First-principles data

Compound, Functional, Remark, High-frequency relative permittivity ε∞ of the film normal to the interface
tetragonal Zr₃GeO₈(001) on top of cubic Nb(100), r2SCAN+rVV10, this method missed its lab check, 4.56
rhombohedral YOF(01-12) on top of hexagonal WN(0001), r2SCAN+rVV10, this method missed its lab check, 3.31
cubic CaF₂(110) on top of orthorhombic SrRuO₃(100), r2SCAN+rVV10, this method missed its lab check, 2.21
SiO₂(100) (P4₁2₁2) on top of cubic FeCo(110), r2SCAN+rVV10, this method missed its lab check, 2.27
monoclinic Nb₂O₅(100) on top of 1L WS₂, r2SCAN+rVV10, this method missed its lab check, 5.78
"monoclinic ScAl₃N₄(010) on top of hexagonal Ti(10-11), which rearranged", r2SCAN+rVV10, this method missed its lab check, 4.80
tetragonal ZrO₂(001) on top of cubic ZrN(100), r2SCAN+rVV10, carriers leaked into the film; this method missed its lab check, 4.76
Fm-3m ZrO2(111) on monolayer SnS2, r2SCAN+rVV10, this method missed its lab check, 5.34